DFT results

With HSEsol, we obtain for PdRh$_{4}$ [Immm, orthorhombic] a calculated band gap E$_{g}$ of 0.00 eV. With OFR2, we obtain for a (100) slab of AgFe$_{2}$Pd$_{8}$ (~13 Å thick, indexed on the ordered crystal's axes, outermost Fe replaced by Ru) a magnetic moment per atom of 0.42 Bohr magnetons per atom. With rVV10, we obtain for Bi$_{2}$CaO$_{8}$Ru [P2/m, monoclinic] a near-Fermi-level density of states (DOS, window half-width ≈ 0.4 eV) of 0.460 states/eV per atom. With DFT (LDA), we obtain for the (10-10) surface of MoCo5 [P-62m] (7.5 Å film) a work function Φ of 4.46 eV. Calculations on Bi$_{2}$NaO$_{6}$Ta [R3, rhombohedral] with RS-DDH yield a calculated largest gap near E$_{F}$ of 4.652 eV and a calculated energy of the lowest unoccupied state relative to the highest occupied state of 4.652 eV. With DFT-HSE06, we obtain for neutral Mo_i in Ti7MoCN3 [Cm, No. 8] (36-atom host supercell, chemical potentials taken from the elemental phases) (remark: doubtful: it includes the strain energy of another functional's geometry) an E$_{f}$ of 3.99 eV. Calculations on a H$_{2}$HfTe(11-20) slab [R3m, rhombohedral] (d$_{slab}$ = 10.6 Å) with MS0 yield an E$_{vac}$ − E$_{CBM}$ of 3.67 eV. With DFT (LDA), we obtain for a CrO$_{4}$Pd(110) slab [I4$_{1}$md, tetragonal] (d$_{slab}$ = 6.7 Å) (remark: doubtful: it includes the strain energy of another functional's geometry) a specific surface energy of 0.84 J/m².